crystal & symmetry & functional & volume [Å³ per atom] \\
\hline
ordered HgTe0.5Se0.5 & P-4m2 & Stillinger-Weber (force field) & 31 \\